With PBEsol ΔSCF on r²SCAN geometries, we obtain for Sc on Ga's site in zinc-blende GaAs in F-43m (charge 0, atom: As with 3 Ga at 2.44 Å and 1 Sc at 2.60 Å, 2.6 Å from the defect) (remark: such values missed their lab check; one k-point can split like atoms by about 0.3 eV) an As 3d binding energy shift with respect to the pristine bulk of -0.31 eV.